With r²SCAN, we obtain for intermetallic Y₃Ni₆Al₂ in #229 a highest phonon energy of 43 meV.

Calculations on Mg4Rh7As6 in Im-3m with r²SCAN yield a highest phonon energy of 35 meV.

Calculations on the platinum lead silicide Pt₅PbSi in #123 with PBEsol + spin-orbit coupling yield a highest phonon energy of 48 meV.

Calculations on antiperovskite Ni₃InN with r²SCAN yield a highest phonon energy of 74 meV.

With r²SCAN, we obtain for the rhodium tin antimonide Rh₆SnSb in #225 a highest phonon energy of 29 meV.

Calculations on intermetallic BaPdSn₃ in #107 with r²SCAN yield a highest phonon energy of 22 meV.

Calculations on the tantalum nickel silicide Ta₃Ni₂Si in #227 with r²SCAN yield a highest phonon energy of 46 meV.

Calculations on Ti2Ge in P-62m with r²SCAN yield a highest phonon energy of 45 meV.

Calculations on the zirconium titanium nitride Zr₃TiN₄ in #166 with r²SCAN yield a highest phonon energy of 66 meV.

Calculations on intermetallic YPtSn in #189 with PBEsol + spin-orbit coupling yield a highest phonon energy of 25 meV.

Calculations on electrons in luzonite Ga3AlAs4 in P-43m with PBEsol on HSE06 bands yield a highest phonon energy of 45 meV.

With r²SCAN, we obtain for TmNi4P2 in P42/mnm a highest phonon energy of 49 meV.